DFT results

DFT-r2SCAN gives Cs2SrGeO4 (I-4) a V/N of 21.6 Å³/atom.
DFT-r2SCAN gives La2Sc2O (P4/mmm) a compression modulus of 61 GPa.
r2SCAN+rVV10 gives HgHf3Te6 (R3m) a crystal density of 8.00 g/cm³, a cohesive energy of 4.44 eV/atom and an electronic DOS g(EF) of 0.13 per eV per atom.
r2SCAN+U gives K2Mn3Fe2O10 (C2/m) (temperature: 300) (remark: without scattering by spins) a maximum directional κL at 300 K from the r2SCAN+U phonon Boltzmann transport equation of 10.73 W m-1 K-1, a directionally averaged isotopically pure lattice thermal conductivity κ_lat at 300 K from the Boltzmann transport equation with r²SCAN+U of 7.29 W m-1 K-1, a lattice thermal conductivity along the a axis at 300 K from the Boltzmann transport equation with r2SCAN+U of 10.73 W m-1 K-1, a r2SCAN+U phonon thermal conductivity in the b direction at 300 K from the Boltzmann transport equation of 8.89 W m-1 K-1 and a r²SCAN+U Boltzmann transport lattice thermal conductivity κ_lat along [001] at 300 K of 2.75 W m-1 K-1.
DFT-r2SCAN predicts that LiAl3B8 (P6/mmm) has a calculated VBM–CBM gap of 0.00 eV.
DFT-r2SCAN gives BeSiP2 (112) (P-4m2) a surface energy per unit area of 1.21 J/m^2.
DFT-r2SCAN gives MnCoIr4Al2 (P4/mmm) a ΔHf of -0.60 eV/atom.
HSE06+D3 gives InOBr (Pmmn) a calculated minimum direct band gap of 3.61 eV, a calculated band gap with SOC of 3.32 eV, a crystal density of 5.63 g/cm³ and an E_compound − E_competing phases of 1 meV atom⁻¹.
Boltzmann equation in PET-MAD, on a structure that the potential relaxed and DFT didn't gives ZrMoC2 (P63/mmc) (temperature: 300) a relative coherence contribution to the lattice thermal conductivity at 300 K (BTE, machine-learned potential) of 1.00 %, a τ_4ph⁻¹/τ_tot⁻¹ for heat-carrying phonons at T = 300 K (machine-learned potential, Boltzmann equation) of 16.0 %, a phonon MFP at 50% of cumulative κL at 300 K from the Boltzmann transport equation with an MLIP of 36.8 nm, a phonon thermal conductivity along a at 300 K from the BTE with MLIP force constants of 21.20 W m-1 K-1, a κL along b at 300 K (BTE, MLIP) of 21.20 W m-1 K-1 and a MLIP-based BTE lattice thermal conductivity along c at 300 K of 15.96 W m-1 K-1.
DFT-r2SCAN predicts that kesterite Cu2ZnGeS4 has a V/N of 18.5 Å³/atom.
DFT-r2SCAN predicts that Ba6V4SeS15 (Cc) has a κL along a at 300 K (BTE, r2SCAN) of 0.29 W m-1 K-1, a lattice contribution to the thermal conductivity along b at 300 K (Boltzmann transport, r2SCAN meta-GGA) of 0.31 W m-1 K-1, a c-axis κ_lat at 300 K from first-principles Boltzmann transport (r²SCAN) of 0.31 W m-1 K-1, a Λ at κ_cum/κL = 0.5 (r2SCAN phonon BTE, 300 K) of 2.8 nm, an isotopically pure average lattice thermal conductivity at 300 K (r2SCAN, BTE) of 0.31 W m-1 K-1 and a relative weight of four-phonon processes in the scattering of heat-conducting phonons at 300 K (r2SCAN Boltzmann transport) of 18.7 %.
DFT-r2SCAN gives ordered CaIn1.2Al1.8 (R-3m) a crystal density of 4.24 g/cm³, an E_compound − E_competing phases of 162 meV atom⁻¹, a cohesive energy of 3.07 eV/atom and an electronic DOS g(EF) of 0.33 per eV per atom.
r2SCAN, of the electrons alone, at long wavelengths gives SrTe3O8 (P42/m) a refractive index anisotropy (Δn) of 0.284 and a real part of the refractive index of 2.165.
r2SCAN's bands fitted to HSE06's (with spin-orbit coupling) predicts that Ag2AlBTe4 (I-4) (temperature: 900, bands: hse06, carriers: electrons, doping: 19) has a SOC-included HSE06 gap of the input bands of 1.86 eV.
DFT-r2SCAN predicts that hexagonal Pd2Ge (30-32) has a surface energy per unit area of 1.33 J/m^2.
DFT-r2SCAN predicts that the (11-20) surface of Co4Sn6Te3S3 (R-3) (no spin) (remark: may be polar) has a surface energy per unit area of 0.91 J/m^2.
DFT-HSE06 gives CaCuZnTa2N5 (Cc) a low-frequency dielectric constant of 12.6.
AMSET without the carriers' screening of phonons (r2SCAN's bands fitted to HSE06's, with spin-orbit coupling) predicts that Ag2AuTaTe4 (P-42m) (temperature: 600, bands: hse06, carriers: holes, doping: 19) has an AMSET-predicted Seebeck coefficient α at nh = 10¹⁹ cm⁻³ and T = 600 K of 317 μV/K, a p-type PF_max (AMSET, 600 K) of 18.0 μW/(cm K²), a (S²σ)_max for hole doping along the highest-PF axis (AMSET, T = 600 K) of 23.5 μW/(cm K²), an AMSET p-type PF_best/PF_worst at 600 K and the optimal doping for the best axis of 1.6 and a peak p-type ZT at 600 K with an assumed lattice thermal conductivity of 0.67.
DFT-r2SCAN predicts that ZnFeS2 (P-4m2) has a total magnetic moment per atom of 0.00 μ_B/atom.
r2SCAN, harmonic predicts that TiNi8Ga3 (Pmma) has a highest lattice vibrational frequency from the r2SCAN meta-GGA of 295 cm⁻¹, a r2SCAN frequency of the softest cell-doubling mode (imaginary shown as negative) of 57 cm⁻¹, a first phonon band gap edge ratio from r2SCAN (upper/lower, 1 when there is no gap) of 1 and a CV per unit volume at 298 K (r²SCAN, harmonic) of 3.34 MJ/(m³·K).
r2SCAN+rVV10 gives Cs3KNa2Y2(O2)F10 (Immm) a crystal density of 4.07 g/cm³, an E_compound − E_competing phases of 47 meV atom⁻¹ and a cohesive energy of 4.74 eV/atom.
MPB, on r2SCAN with the gap of HSE06 gives SnGeSiO6 (P312) a shortest wavelength with anomalous dispersion in a waveguide of 550 nm.
DFT-r2SCAN gives Cu2InAlSeS3 (P1) a total magnetic moment per atom of 0.00 μ_B/atom.
a learned potential, Reuss's bound at 300 K, on a structure that the potential relaxed and DFT didn't gives Li13Ni6Ge5O21F3 (Cm) a MLIP-predicted bulk modulus (Reuss average) at 300 K of 121.9 GPa.